silver(111)/tin dioxide (110) | r2SCAN+rVV10 with HSE06 band edges | n-type barrier height: -0.34 eV; vs expt.: Ag on SnO2: Schottky barrier for electrons = 0.65 eV (298 K, photoresponse)
Ti₂Pd/AlGaN₂(000-1) metal-semiconductor junction | r2SCAN with HSE06 band edges (remark: this method failed its lab check) | n-type barrier height: 1.33 eV | p-type barrier height: 2.85 eV
Im-3m Cr(110) on F-43m CdS(110) | r2SCAN+rVV10 with HSE06 band edges (remark: this method failed a lab check: a barrier's change between two metals on one substrate) | n-type barrier height: -0.26 eV | p-type barrier height: 2.37 eV
1L molybdenum diselenide contacted by molybdenum disilicide (110) | r2SCAN+rVV10 with HSE06 band edges (remark: this method failed a lab check: a barrier's change between two contacts, against spectra) | n-type barrier height: 0.54 eV | p-type barrier height: 1.265 eV
VIr/diamond(111) metal-semiconductor junction | r2SCAN with HSE06 band edges (remark: this method failed its lab check) | n-type barrier height: 3.91 eV | p-type barrier height: 1.39 eV
molybdenum(100) [Im-3m] on an AgLaOS(001) [P4/nmm] substrate | r2SCAN+rVV10 with HSE06 band edges (remark: this method failed a lab check: a barrier's change between two metals on one substrate) | n-type barrier height: 0.11 eV | p-type barrier height: 2.28 eV
cobalt(0001)/K-terminated potassium magnesium fluoride (001) | r2SCAN+rVV10 with HSE06 band edges | n-type barrier height: 5.42 eV
titanium(0001)/sodium chloride (110) | r2SCAN+rVV10 with HSE06 band edges | n-type barrier height: 1.17 eV
molybdenum disilicide/gallium nitride (10-10) metal-semiconductor junction | r2SCAN with HSE06 band edges (remark: this method failed its lab check) | n-type barrier height: 0.68 eV | p-type barrier height: 2.47 eV
trinickel boride/aluminum nitride (0001) metal-semiconductor junction | r2SCAN with HSE06 band edges (remark: this method failed its lab check) | n-type barrier height: 2.92 eV | p-type barrier height: 2.69 eV
P4/mmm Sr2Nb5O9(001) on I-42d ZnSnP2(100) | r2SCAN+rVV10 with HSE06 band edges (remark: this method failed a lab check: a barrier's change between two metals on one substrate) | n-type barrier height: 0.92 eV | p-type barrier height: 0.79 eV
TiSb on Si(001) | r2SCAN with HSE06 band edges (remark: this method failed its lab check) | n-type barrier height: 0.40 eV | p-type barrier height: 0.72 eV
tungsten monoboride (001) [I4₁/amd] on a hafnium oxide (001) [P4₂/nmc] substrate | r2SCAN+rVV10 with HSE06 band edges (remark: this method failed a lab check: a barrier's change between two metals on one substrate) | n-type barrier height: 1.63 eV | p-type barrier height: 4.68 eV
Ag(001) on Ta2O5(110) (B-type pentoxide structure) | r2SCAN+rVV10 with HSE06 band edges | n-type barrier height: 1.83 eV
4H-SiC–a-Tm₀.₇B₀.₃O₁.₅ interface | r2SCAN with hybrid band edges (remark: a learned potential made the glass; this method failed a lab check: barrier for electrons; 4f levels left out) | conduction band offset (insulator relative to the semiconductor): 1.005 eV
P6/mmm LaZn5(10-10) on Cmc21 SrBi2Ta2O9(110) | r2SCAN+rVV10 with HSE06 band edges (remark: this method failed a lab check: a barrier's change between two metals on one substrate) | n-type barrier height: 0.08 eV | p-type barrier height: 3.66 eV